DFT results

AsLi₂NaO₄ [Pmn2₁] was studied in DFT-HSE06, where its total magnetic moment per atom equals 0.00 μB/atom.
A (101)-oriented surface of Sn₂Te₃ [Pnma] was studied in DFT-r2SCAN, where its surface energy σ equals 0.13 J/m2.